Simulation summary

| Formula | Symmetry | Theory | Remark | Total magnetic moment per atom [μ_B/atom] |
|---|---|---|---|---|
| Al2CrTe4 | P-3m1 | r²SCAN+rVV10 | the magnetic order is undecided | 0.6 |